First-principles data

Q: What does r2SCAN+U give for Cs3MnO3 (space group P-1)?
A: The maximum sphere-projected spin moment is 3.14 μ_B.

Q: What does r²SCAN give for RaPd(IO3)4 (space group P1)?
A: The energy above the ground-state hull is 0.0 meV/atom, the cohesive energy Ec is 3.20 eV per atom, the theoretical density is 5.49 g/cm³ and the formation energy per atom including spin-orbit coupling is -0.699 eV per atom.